First-principles data

rev-vdW-DF2 gives Al(CH3CH(CH2)CH3)3 adsorbed on Al/Sc-terminated Al3Sc(111) precovered with 2.0 acac per nm² (2.03 nm² cell, acac: acetylacetonate) a shortest bond from adsorbate Al to surface Al of 2.94 Å, a shortest bond from adsorbate Al to surface Sc of 3.35 Å, a longest Al-C bond length within the adsorbate of 2.05 Å and a longest C-C bond length within the adsorbate of 1.56 Å.
rev-vdW-DF2 predicts that Al(CH2CHCH2)Cl on Al-terminated NiAl(100) has a shortest bond from adsorbate Al to surface Al of 2.70 Å, a shortest bond from adsorbate C to surface Al of 2.03 Å, a C-C bond length within the adsorbate of 1.55 Å, a Al-C bond length within the adsorbate of 2.39 Å and a Al-Cl bond length within the adsorbate of 2.15 Å.